Q: What does r2SCAN meta-GGA give for Sr2ZnSn3 (P63/mmc)?
A: The minimum zinc–tin bond distance d_min is 2.66 Å, the NN Sn–Sn separation is 2.92 Å and the minimum strontium–tin bond distance d_min is 3.38 Å.

Task: estimate the r2SCAN+U result for Sn₂NpLiCl₈ (P1̄).
Answer: minimum lithium–chlorine bond distance d_min 2.46 Å, minimum tin–chlorine bond distance d_min 2.57 Å and minimum neptunium–chlorine bond distance d_min 2.75 Å